SnVS₃ (tin vanadium sulfide) (Pnma) | r²SCAN+rVV10 | magnetic polarization J 0.14 T | spin polarization ratio at the Fermi level 66 %
C₁₀H₈ClMnN₃O₂ (P1̄) | HSE06 | calculated min. direct gap 3.47 eV
Ag-Au-In compound Ag₃Au₈In (P2/m) | r2SCAN | ħω_p 7.37 eV | RMS Fermi velocity 11.8 ×10⁵ m/s | ρλ 11.1 ×10⁻¹⁶ Ω m² | ωp,min 6.98 eV | maximum Drude plasma frequency 7.92 eV | figure of merit ρλ along the optimal transport axis 9.68 ×10⁻¹⁶ Ω m²
LaAgSi (lanthanum silver silicide) (P6₃mc) | r2SCAN | V/N 24 A^3/atom
Ba3Ga5 (P63/mmc) | r2SCAN | minimum Ga–Ga interatomic distance 2.60 Å | nearest-neighbour Ba–Ga distance 3.41 Å
Ta-Pd-Au compound Ta₃Pd₇Au₂ (I4/mmm) | r2SCAN | average Bader charge of Ta 1.60 e | average Bader charge of Pd -0.47 e | average Bader charge of Au -0.77 e
C₁₃H₂₁NO₃ (P2₁) | r²SCAN+rVV10 | elastic constant C46 4.0 GPa
La-Ag-Sn compound LaAg₂Sn (P6₃/mmc) | r2SCAN | R at λ = 450 nm 49 % | R at λ = 550 nm 50 % | R at λ = 633 nm 49 % | R at λ = 650 nm 49 %
CaZnP₁₄ (calcium zinc phosphide) (Pnma) | r²SCAN shifted to the HSE06 gap | index of refraction for a-polarized light (589 nm) 3.42 | nb(589 nm) 3.58 | refractive index for 589 nm light polarised parallel to the c-axis 3.66
Sc₂SeS (P6₃/mmc) | r2SCAN | imaginary part of the interband dielectric function at 3 eV 2.5 | imaginary part of the interband dielectric function at 5 eV 6.3
ZrNiPd (C2/m) | r2SCAN | absorption cross section per unit volume of a small sphere in water from 400 to 700 nm 9.8 μm²/μm³ | absorption cross section per unit volume of a small sphere in water from 700 to 1350 nm 7.1 μm²/μm³
Sc₄C₂O (R3̄m) | r2SCAN | wavelength of the dip in reflectivity 670 nm | reflectivity at the dip wavelength 25 %